DFT results

the reaction CH3CH2CH3* → CH3CH2CH2* + H* on W(110) was studied in rev-vdW-DF2 (remark: this method missed its lab check), where its activation barrier relative to the adsorbed reactant equals 0.67 eV and its Ea,app (from the gas-phase reactant) equals 0.30 eV.
Within r2SCAN, am-Ta39Al14N47 (without spin) (remark: not checked against measurements; a learned potential made the glass) is found to have a ρ of 11.05 g/cm^3 and a density of states at the Fermi level of 0.23 states/(eV atom).